Calculated properties

With HSE06, we obtain for F on As's site in zinc-blende GaAs [F-43m] (charge +1, spin 1/2, about Cs symmetry, nucleus: F with 2 Ga at 2.04 to 2.05 Å, part of the defect, 3.13 Å from the atom with the most spin) (remark: this charge is never the stable one; in a test radical the isotropic part was over 25% off the all-electron value) a ¹⁹F hyperfine A-tensor eigenvalue with the smallest absolute value of 460 MHz, a ¹⁹F hyperfine A-tensor eigenvalue with the second-largest absolute value of 464 MHz, a largest-magnitude ¹⁹F HFC tensor principal component of 539 MHz and a core spin-polarization component of the ¹⁹F isotropic HFCC of -5.75 MHz.
With HSE06, we obtain for F on O's site next to a vacancy of Zn in wurtzite ZnO [P63mc] (charge +1, spin 1, about Cs symmetry, nucleus: F with 3 Zn at 2.05 to 2.06 Å, part of the defect, 3.61 Å from the atom with the most spin) (remark: in a test radical the isotropic part was over 25% off the all-electron value) a ¹⁹F hyperfine A-tensor eigenvalue with the smallest absolute value of -1.56 MHz, a ¹⁹F hyperfine A-tensor eigenvalue with the second-largest absolute value of 2.27 MHz, a largest-magnitude ¹⁹F HFC tensor principal component of -3.09 MHz and a core spin-polarization component of the ¹⁹F isotropic HFCC of -0.68 MHz.
With HSE06, we obtain for interstitial F next to interstitial H in monoclinic HfO2 [P21/c] (charge -1, spin 1/2, about C1 symmetry, nucleus: F with 3 Hf at 2.10 to 2.49 Å and 2 O at 2.25 Å, part of the defect, 3.45 Å from the atom with the most spin) (remark: this charge is never the stable one; in a test radical the isotropic part was over 25% off the all-electron value) a ¹⁹F hyperfine A-tensor eigenvalue with the smallest absolute value of 1.43 MHz, a ¹⁹F hyperfine A-tensor eigenvalue with the second-largest absolute value of 1.50 MHz, a largest-magnitude ¹⁹F HFC tensor principal component of 8.99 MHz and a core spin-polarization component of the ¹⁹F isotropic HFCC of -0.85 MHz.